Calculated properties

When Y₃Sb₅O₁₂ in I4̄3m is calculated with r2SCAN meta-GGA, the average electron effective mass is 3.20 m_0.
We ran r²SCAN+U+rVV10 on CsRbNiCl4 in P21/m and found that its volume per atom is 30.2 Å³/atom.